Crystal	Symmetry	Case	lab value	Method	Remark	Result
trigonal B2 Ga1 P3	P3m1	+1.6% (0001) biaxial strain, out-of-plane dimension fixed	-	r2SCANh	-	computed energy gap 1.0 eV
cubic ordered AlP0.875As0.125	F-43m	-	-	r²SCAN	-	m_e* 0.31 m₀
CuAu-ordered GaAlAs2	P-4m2	-	-	HSE	doubtful: it includes the strain energy of another functional's geometry	formation energy per atom -0.6 eV atom⁻¹
rhombohedral Al5 W1	R32	+1.2% uniaxial strain parallel to [1-100]	-	GGA-PBEsol	-	average volume per atom 15 Å3/atom
vacancy-ordered double perovskite cesium titanium(IV) bromide	-	-	-	r2SCANh	-	computed lowest direct bandgap 2.629 eV
tetragonal Ag1 Ni1 Pt1 Ta1	I-4m2	-	-	GGA-PBEsol	-	bulk elastic modulus 231 GPa
monoclinic Al2 In1 N4 Sc1	Cm	-	-	PBE0	-	computed energy gap 4.2 eV
tetragonal N1 Zr2	I41/amd	+4.5% (001) biaxial strain, out-of-plane dimension fixed	-	PET-OMat-S (machine-learned potential)	-	strain energy E_s 70.19 meV/atom; average in-plane stress (tensile positive) 13.41 GPa
La6Tl3In	Pmm2	-	-	r²SCAN	-	average volume per atom 33 Å3/atom
rhombohedral La1 Lu1 S2	R3m	-	-	GGA-PBEsol	-	ρ(300 K) 25 uOhm cm
hexagonal Ag1 Cu1 Ga1	P-6m2	-	-	r2SCAN+D3(BJ)	-	density of electronic states g(E) within roughly 0.2 eV on either side of the Fermi level 0.258 states/eV per atom; Fermi-surface average of v_F 9.925 10⁵ m/s
wurtz-kesterite copper zinc silicon sulfide	-	+2.4% (100) biaxial strain, out-of-plane dimension fixed	-	GGA-PBEsol	-	strain energy E_s 12.00 meV/atom; average in-plane stress (tensile positive) 4.326 GPa
Nb3WO8	Pm-3m	+0.8% uniaxial strain along [111]	-	r²SCAN	-	density of electronic states g(E) within roughly 0.4 eV on either side of the Fermi level 1.091 states/eV per atom; strain energy E_s 0.210 meV/atom; stress along the uniaxial loading direction (positive for tension) 1.076 GPa
alpha-lead monoxide	P4/nmm	+1.5% uniaxial strain parallel to [001]	unstrained PbO (tetragonal, P4/nmm): band gap = 1.9 eV (indirect)	HSE	-	computed energy gap 1.9 eV
ScAgAl	Amm2	-	-	PET-OMat-S (machine-learned potential)	-	maximum phonon frequency at Γ (simulation cell) 290.4 cm⁻¹
zinc-blende ZnS	-	-2% (111) biaxial strain	unstrained ZnS (β, F-43m): band gap = 3.6 eV (0 K)	HSEsol	-	computed lowest direct bandgap 3.268 eV